DFT results

* FeIn2 in No. 70: hybrid DFT (HSE06) (remark: not the ground state) largest atomic spin magnetic moment 2.976 μB
* BiCeO2Te in No. 11: hybrid DFT (HSE06) largest atomic spin magnetic moment 0.960 μB
* C16H28CuN2O2 in No. 15, biaxial ε∥ = -2.25%, (100) plane: rVV10 largest atomic spin magnetic moment 0.540 μB, E(ε) − E(0) 0.271 meV/atom, average in-plane stress (tensile positive) -0.359 GPa
* CdCl6MnNa2 in No. 146: DFT (PBEsol) largest atomic spin magnetic moment 4.399 μB, MCA energy (positive for easy-axis anisotropy) -0.002 meV/atom, magnetocrystalline anisotropy energy density (positive for an easy axis) -0.012 MJ/m³, orbital moment of the most magnetic element 0.003 μB
* Sc2MnTiO6 in R3: DFT (LDA) largest atomic spin magnetic moment 4.285 μB
* MnO3Sr2 in No. 15: DFT (r2SCAN) (remark: not the ground state) largest atomic spin magnetic moment 4.275 μB
* Br3V in No. 12, antiferromagnetic order between adjacent (001) planes: DFT (r2SCAN) largest atomic spin magnetic moment 1.906 μB
* BaMo2O4 in No. 141: DFT (PBEsol) largest atomic spin magnetic moment 1.179 μB